DFT results

HgReO4 [P21/c] by DFT-HSE06 => theoretical bandgap in the monolayer limit 4.12 eV
monoclinic Ta2Te3 [P21/m] by r²SCAN+rVV10 => theoretical bandgap in the monolayer limit 0.00 eV
CrTiV2O10 [P-4m2] by r²SCAN+rVV10 => theoretical bandgap in the monolayer limit 1.72 eV
monoclinic GeTaF7 [P21/m] by DFT-HSE06 => theoretical bandgap in the monolayer limit 6.03 eV